Calculated properties

[r2SCAN+SOC] SrPd2Ga5 (Immm), Na substituting for Sr, 1 in 4 (remark: doubtful: it includes the strain energy of another functional's geometry): energy of substitution = 1.81 eV
[GGA-PBEsol] MgPb3S2SeTe (I4mm, tetragonal): V/N = 27.1 A^3/atom